## orthorhombic BiSc3Te2 in No. 71
r2SCAN+D4 results
photon-energy span of the hyperbolic band: 0.00 eV
CIE 1976 a,b chroma: 6
L*: 63
CIE a*: 1
color coordinate b*: -6
smallest principal plasma frequency ħω_p: 3.91 eV

## Fe8Co in I4/mmm
DFT-r2SCAN results
V/N: 11.7 A^3/atom

## chalcopyrite cadmium silicon arsenide
AMSET without the carriers' screening of phonons (r2SCAN's bands fitted to HSE06's, with spin-orbit coupling) results
relative contribution of polar optical phonons to hole scattering in the pure crystal at 600 K: 94 %
AMSET p-type PF_best/PF_worst at 600 K and the optimal doping for the best axis: 1.1
AMSET best-axis power factor S²σ at optimal hole doping at 600 K: 26.4 μW/(cm K²)
σ (p = 10¹⁹ cm⁻³, 600 K, AMSET): 98 S/cm
AMSET-calculated mobility at 600 K for a hole concentration of 10¹⁹ cm⁻³: 61 cm² V⁻¹ s⁻¹

## orthorhombic Al4As2O9 in No. 55
DFT-r2SCAN results
V/N: 11.3 A^3/atom

## tetragonal BaCuSeF(112) surface in No. 129
DFT-r2SCAN results
surface energy per unit area: 0.49 J m-2

## β-Cu2V2O7 in C2/c
r2SCAN+U results
modulus of rigidity (G): 30 GPa
E: 81 GPa

## monoclinic yttrium oxytungstate
AMSET without the carriers' screening of phonons (r2SCAN's bands fitted to HSE06's, with spin-orbit coupling) results
fraction of electron scattering due to polar phonons in the pure crystal at 900 K: 97 %
thermoelectric power factor (PF) anisotropy ratio, best/worst axis, with electron doping optimised for the best axis (AMSET, T = 900 K): 2.1
maximum n-type power factor along the best axis at 900 K (AMSET): 1.1 μW/(cm K²)
n-type electrical conductivity from AMSET at a carrier density of 10¹⁹ cm⁻³ and T = 900 K: 0.00 S/cm
μn from AMSET at 900 K and 10¹⁹ electrons/cm³: 0.0 cm² V⁻¹ s⁻¹

## tetragonal Ba4TiNb9O18 in No. 123
DFT-r2SCAN results
rms group velocity of electrons at the Fermi energy: 4.89 10⁵ m/s
intraband plasma frequency for a-axis polarisation: 3.21 eV
plasma frequency along the b axis: 3.21 eV
plasma energy along the c direction: 1.06 eV